Simulation summary

ZrS2 in Pbca | r²SCAN | density: 4.272 g/cm³ | mean distance to the nearest neighbour: 2.541 Å | lattice constant a: 6.189 Å | lattice constant b: 12.10 Å | lattice constant c: 6.450 Å | mean distance from the S site to its first shell of neighbours: 2.633 Å [measured: ZrS2 (phase not stated): density 3.87 g/cm³ (hexagonal)]
Sc3Na2RbTe6 in Cm | HSE06 | density: 4.564 g/cm³ | mean distance to the nearest neighbour: 3.030 Å | lattice constant a: 7.356 Å | lattice constant b: 12.74 Å | lattice constant c: 8.383 Å | β of the conventional cell: 107.1 °
Sc2Hf2BiSb in I4mm | r²SCAN | density: 9.250 g/cm³ | mean distance to the nearest neighbour: 2.972 Å | lattice constant a: 4.183 Å | lattice constant c: 15.96 Å | mean distance from the Hf site to its 12 nearest neighbours: 3.161 Å
ordered Cd0.5Zn0.5Te in P3m1 | r²SCAN | density: 5.639 g/cm³ | mean distance to the nearest neighbour: 2.719 Å | lattice constant a: 4.460 Å | lattice constant c: 22.20 Å | mean distance from the Te site to its 4 nearest neighbours: 2.748 Å
TaGaB in P21/m | r²SCAN | density: 11.57 g/cm³ | mean distance to the nearest neighbour: 2.225 Å | mean distance from Ga to its 9 nearest neighbours: 2.711 Å
GaVO4 in C2/m | r²SCAN | density: 4.518 g/cm³ | mean distance to the nearest neighbour: 1.771 Å | lattice constant a: 12.03 Å | lattice constant b: 3.615 Å | lattice constant c: 6.549 Å | β of the conventional cell: 107.6 °
GaCdCrF6 in P312 | HSE06 | density: 3.868 g/cm³ | mean distance to the nearest neighbour: 2.037 Å | lattice constant a: 5.630 Å
SiBiSe3 in P-31m | HSE06+D3 | density: 5.619 g/cm³ | mean distance to the nearest neighbour: 2.418 Å | lattice constant a: 6.785 Å | lattice constant c: 7.026 Å | mean distance from the Se site to its first shell of neighbours: 2.282 Å
Cu2ZnPbS4 in I-4 | r²SCAN | density: 5.309 g/cm³ | mean distance to the nearest neighbour: 2.335 Å | lattice constant a: 5.488 Å | lattice constant c: 10.97 Å | mean distance from the Pb site to its 4 nearest neighbours: 2.591 Å
ZrSi3Ge4 in R3m | r²SCAN | density: 4.195 g/cm³ | mean distance to the nearest neighbour: 2.430 Å | lattice constant a: 3.960 Å | lattice constant c: 40.74 Å | mean distance from the Zr site to its 4 nearest neighbours: 2.643 Å
Zr3CN2 in Cm | r²SCAN | density: 6.818 g/cm³ | mean distance to the nearest neighbour: 2.307 Å | lattice constant a: 7.975 Å | lattice constant b: 3.185 Å | lattice constant c: 6.242 Å | β of the conventional cell: 105.5 °
YRu2SiP in I4mm | r²SCAN | density: 7.272 g/cm³ | mean distance to the nearest neighbour: 2.495 Å | lattice constant a: 4.095 Å | lattice constant c: 9.537 Å | mean distance from the Ru site to its 4 nearest neighbours: 2.350 Å